Computed values

With DFT-r2SCAN, we obtain for Cs2O7U2 [C2/m] (biaxial ε_∥ = +0.75%, (001) plane) an energy relative to the unstrained cell of 1.248 meV/atom and a mean in-plane stress, positive in tension of 1.363 GPa.

Calculations on AsGa6P5 [C222] (uniaxial strain ∥ [010]: -1.6%) with DFT-r2SCAN yield an energy relative to the unstrained cell of 1.728 meV/atom and a uniaxial stress, positive in tension of -1.622 GPa.

With rVV10, we obtain for Pd3V [P6_3/mmc] (biaxial ε_∥ = +1.5%, (0001) plane) an energy relative to the unstrained cell of 6.506 meV/atom and a mean in-plane stress, positive in tension of 4.300 GPa.

With MACE-MPA-0 (machine-learned potential), we obtain for CoCuTi [I4mm] (under biaxial strain of +2.4% in the (001) plane, other dimensions fixed) an energy relative to the unstrained cell of 16.67 meV/atom and a mean in-plane stress, positive in tension of 8.114 GPa.

Calculations on CdCl6RbSb [P312] (under biaxial strain of +2.4% in the (0001) plane, other dimensions fixed) with MACE-MPA-0 (machine-learned potential) yield an energy relative to the unstrained cell of 4.928 meV/atom and a mean in-plane stress, positive in tension of 0.896 GPa.

Calculations on In2Ir [Fddd] (biaxial ε_∥ = +3%, (001) plane) with PET-MAD-S 1.6 (machine-learned potential) yield an energy relative to the unstrained cell of 22.16 meV/atom and a mean in-plane stress, positive in tension of 5.584 GPa.

With PET-OMat-S+D3(BJ) (machine-learned potential), we obtain for CH7N7O4 [Pc] (biaxial ε_∥ = +1.5%, (001) plane) an energy relative to the unstrained cell of 0.181 meV/atom and a mean in-plane stress, positive in tension of 0.177 GPa.

Calculations on Nb5P6Ta [Amm2] (under biaxial strain of -3% in the (100) plane, other dimensions fixed) with PET-MAD-S 1.6 (machine-learned potential) yield an energy relative to the unstrained cell of 34.05 meV/atom and a mean in-plane stress, positive in tension of -12.10 GPa.

Calculations on HfMoN6Zr4 [Pm] (uniaxial strain ∥ [001]: +2.4%) with MACE-MPA-0 (machine-learned potential) yield an energy relative to the unstrained cell of 5.089 meV/atom and a uniaxial stress, positive in tension of 5.655 GPa.

Calculations on CrPd2 [P21/m] (+2.4% biaxial strain in the (001) plane, other dimensions held) with DFT-PBEsol (remark: doubtful) yield an energy relative to the unstrained cell of 17.84 meV/atom.

Calculations on Ba2I6Sr [P-62m] (uniaxial strain ∥ [11-20]: -1.6%) with vdW-DF-cx yield an energy relative to the unstrained cell of 1.054 meV/atom and a uniaxial stress, positive in tension of -0.545 GPa.

Calculations on AgBiCl6Cs2 double perovskite [Fm-3m] (biaxial ε_∥ = -2.25%, (001) plane) with SevenNet-0 (machine-learned potential) yield an energy relative to the unstrained cell of 2.826 meV/atom and a mean in-plane stress, positive in tension of -0.720 GPa.

With DFT-PBEsol, we obtain for CdCu2O4 [I4_1/a] (under biaxial strain of +3% in the (001) plane, other dimensions fixed) an energy relative to the unstrained cell of 13.90 meV/atom and a mean in-plane stress, positive in tension of 7.410 GPa.

Calculations on kawazulite (Bi2SeTe2) (uniaxial strain ∥ [1-100]: +1.5%) with DFT (LDA) yield an energy relative to the unstrained cell of 1.239 meV/atom and a uniaxial stress, positive in tension of 0.860 GPa.

With DFT-r2SCAN, we obtain for La2InO2 [I4/mmm] (+1.6% biaxial strain in the (001) plane) an energy relative to the unstrained cell of 3.313 meV/atom and a mean in-plane stress, positive in tension of 0.803 GPa.

With PET-OMat-S (machine-learned potential), we obtain for CsHgN3O6 [R3] (under biaxial strain of -4.5% in the (0001) plane, other dimensions fixed) an energy relative to the unstrained cell of 11.69 meV/atom and a mean in-plane stress, positive in tension of -2.848 GPa.

With DFT-PBEsol, we obtain for ordered In0.75Ga0.25P0.25As0.75 [Cm] (biaxial ε_∥ = -2%, (001) plane) an energy relative to the unstrained cell of 7.179 meV/atom and a mean in-plane stress, positive in tension of -2.138 GPa.

Calculations on Ba3O7Ti2 [Imm2] (biaxial ε_∥ = -2%, (010) plane) with SG4 yield an energy relative to the unstrained cell of 9.065 meV/atom and a mean in-plane stress, positive in tension of -5.446 GPa.

Calculations on RbLi2BrCl2 [Immm] (+1.6% uniaxial strain along [010], other dimensions held) with DFT-r2SCAN yield an energy relative to the unstrained cell of 0.677 meV/atom and a uniaxial stress, positive in tension of 0.535 GPa.

Calculations on ordered In0.6Al0.4P [R3m] (under biaxial strain of -3% in the (11-20) plane, other dimensions fixed) with GFN1-xTB (tight binding) yield an energy relative to the unstrained cell of 23.73 meV/atom and a mean in-plane stress, positive in tension of -5.505 GPa.

Calculations on SbS [P-3m1] (+1% biaxial strain in the (0001) plane, other dimensions held) with rVV10 yield an energy relative to the unstrained cell of 1.954 meV/atom and a mean in-plane stress, positive in tension of 1.158 GPa.

With MACE-MPA-0 (machine-learned potential), we obtain for MgZn4Se2Te3 [R3m] (+1% uniaxial strain along [11-20]) an energy relative to the unstrained cell of 0.454 meV/atom and a uniaxial stress, positive in tension of 0.513 GPa.

Calculations on ordered Mg0.5Cd0.25Zn0.25O [Pm] (+1.6% [100] uniaxial strain, lateral dimensions fixed) with MACE-MPA-0+D3(BJ) (machine-learned potential) yield an energy relative to the unstrained cell of 1.706 meV/atom and a uniaxial stress, positive in tension of 2.619 GPa.

With PET-OMat-S (machine-learned potential), we obtain for As2SbSc4Se [P2/m] (biaxial ε_∥ = +3.6%, (001) plane) an energy relative to the unstrained cell of 21.44 meV/atom and a mean in-plane stress, positive in tension of 4.283 GPa.

Calculations on Ba2LuWO6 [P4/mmm] (-1% uniaxial strain along [100]) with MACE-MPA-0 (machine-learned potential) yield an energy relative to the unstrained cell of 0.983 meV/atom and a uniaxial stress, positive in tension of -2.113 GPa.

With MS2, we obtain for rock-salt CNb (applied [110]–[001] shear of +1.12%) an energy relative to the unstrained cell of 0.743 meV/atom and a shear stress of 1.940 GPa.

With r²SCAN+D3(BJ), we obtain for N2O [Pnma] (applied [001]–[100] shear of +1.12%) an energy relative to the unstrained cell of -0.259 meV/atom and a shear stress of 0.056 GPa.

With DFT-r2SCAN, we obtain for Ti6Nb3FeRu2 [Cmmm] (-4.5% uniaxial strain along [100], other dimensions held) (remark: doubtful) an energy relative to the unstrained cell of 25.36 meV/atom.

With DFT-PBEsol, we obtain for Cd5Hg2Te7 [R3m] (biaxial ε_∥ = +3%, (0001) plane) an energy relative to the unstrained cell of 12.94 meV/atom and a mean in-plane stress, positive in tension of 2.037 GPa.

With MACE-MPA-0 (machine-learned potential), we obtain for NTa [P-62m] (uniaxial strain ∥ [1-100]: +2%) an energy relative to the unstrained cell of 3.260 meV/atom and a uniaxial stress, positive in tension of 4.702 GPa.

With HISS+SOC, we obtain for Si2W3 [P4/mbm] (biaxial ε_∥ = -2%, (001) plane) (remark: doubtful) an energy relative to the unstrained cell of 13.60 meV/atom.

Calculations on In3Ga4BSb8 [P3m1] (-2.4% uniaxial strain along [11-20]) with DFT-r2SCAN yield an energy relative to the unstrained cell of 4.032 meV/atom and a uniaxial stress, positive in tension of -1.864 GPa.